{"formula": "VMo₂B₆", "sg": "R-3m", "xc": "DFT-r2SCAN", "volume [Å³ per atom]": 8.7}
{"formula": "SmCd₂Ga₂", "sg": "Pmma", "xc": "DFT-r2SCAN", "density [g/cm³]": 8.00, "energy above competing phases [meV/atom]": 22, "states at Fermi level [per eV per atom]": 0.26}